{"formula": "Li2NbOF5", "sg": "P3_1, no. 144", "xc": "LDA", "electron effective mass m* [m_0]": 8.32}
{"formula": "Ba2TiSnO6", "sg": "P4/mmm, no. 123", "xc": "PBEsol", "remark": "doubtful", "electron effective mass m* [m_0]": 0.66}